Simulation summary

| crystal | system | functional | remark | result |
|---|---|---|---|---|
| reaction Rh(EtCp)(chd)* → Rh(cyclo[CH2CHCHCHCHCH])(EtCp)* + H* on Rh(111) precovered with 7.6 O per nm² | 1.57 nm² cell, chd: 1,3-cyclohexadiene | harmonic transition-state theory on optB88-vdW//rev-vdW-DF2 | the same calculation in rev-vdW-DF2 missed its lab check on clean surfaces' barriers; the layer has a lower arrangement that the search missed; counts from the reactant's rearranged layer; the top may be too high, as its layer is in a higher form than the reactant's; the search may have missed a lower arrangement of the layer; any barrier to entering the layer is left out; may be too fast, as any rise to the separated fragments isn't counted | decadic logarithm of the reactive sticking coefficient at 300 °C in the absence of blocking by the layer 0.0 |
| a single Ir adatom on V(110) | - | RPBE | the same calculation in r2SCAN+rVV10 missed its lab check on metal adatoms; the slab's magnetism may be an artefact | adatom adsorption energy E$_{ads}$ (gas-phase atom as zero, negative if bound) -7.413 eV |
| outward migration of oxygen at the Al/Ru-terminated (110) surface of RuAl | oxygen overlayer of 10.5 atoms/nm² (8 per cell), most loosely bound atom migrating from its most stable interstitial site in the top 2.15 Å to its most stable adsorption site, others left adsorbed | rev-vdW-DF2 | not checked against measurements; the saddle leads to a state with another adatom moved | overall electronic energy barrier (w/o ZPVE) 0.45 eV; shift in activation energy due to zero-point vibrations -0.01 eV; rate prefactor ν at 300 °C 5.6e+12 s⁻¹ |
| amorphous Ga-Zn oxide (Ga:Zn = 1:5) | O atom (bonded to 4 Zn; 3.87 Å from the defect) at interstitial H (charge +1; as a hydroxyl; nearest metals Zn at 2.5 Å, Ga at 2.5 Å, Zn at 2.5 Å, Zn at 2.6 Å and Zn at 2.7 Å) | LAK on r2SCAN geometries | such values missed their lab check; a learned potential made the glass | ¹⁷O quadrupole coupling C_Q (eQV_zz/h) -1.97 MHz |
| reaction Hf(CH3)(NH2)Cp2* + H* → Hf(NH2)Cp2* + CH4* on Hf/N-terminated HfN(100) | - | harmonic transition-state theory on rev-vdW-DF2 | this method missed its lab check on barriers | 200 °C forward rate constant per site at unit coverages, log10(k/s⁻¹) -6.7; 300 °C forward rate constant per site at unit coverages, log10(k/s⁻¹) -3.2; 400 °C forward rate constant per site at unit coverages, log10(k/s⁻¹) -0.7; common logarithm of the rate constant of the back reaction in s⁻¹ per site, at 300 °C and unit coverages -5.6 |
| 3C-GaP | Rh at the Ga position (RhGa), M$_{tot}$ = 1 μ_B at q = +1, M$_{tot}$ = 0 μ_B at q = 0 | HISS | the spin is unsure; a lower electronic state was found; such values missed their lab check | PL FWHM (0 K, hole capture, initial charge 0) 0.16 eV |
| a-Ga$_{2}$O$_{3}$ | O atom (neighbours Ga at 1.86 Å (which has 4 O), Ga at 1.91 Å (4 O), Ga at 2.06 Å (4 O); 5.71 Å from the defect) at an O vacancy holding one H (charge 0; as H on metal; the missing O was bonded to 3 Ga; nearest metals Ga at 1.5 Å, Ga at 2.0 Å, Ga at 3.0 Å, Ga at 3.2 Å and Ga at 3.3 Å) | LAK on r2SCAN geometries | a learned potential made the glass; this form is never the stable one in HSE06 | s-projected atomic spin population (PAW sphere) 0.020 electrons; p-electron spin moment of the atom within its PAW sphere 0.069 electrons |
| added iridium atom in densified amorphous SiO$_{2}$ | charge state +3, E$_{F}$ at midgap, averaged over the lowest-energy site of each cell | DFT (r2SCAN) | not checked against measurements; the glass is a bond-switching model | solution energy relative to bulk Ir 10.31 eV; formation energy with μ_Ir set to the energy of an isolated Ir atom 3.20 eV |